| crystal | system | theory | remark | base-10 logarithm of the equilibrium fractional coverage of the intact adsorbate at 250 °C, without reactions |
|---|---|---|---|---|
| amorphous HfO2 with 6.7 OH/nm² | tetrakis(dimethylamido)hafnium adsorbed on a full inhibitor layer of pinacolborane (bound by HBpin + H* → BC6H12O2* + H2; 3.3 per nm²), less one molecule per cell,, 1.19 nm² cell, gas at 10 Pa | transition-state theory on optB88-vdW//r2SCAN+rVV10 | not checked against measurements; one patch of a glass that a learned potential made; with estimated vibrations | -3.6 |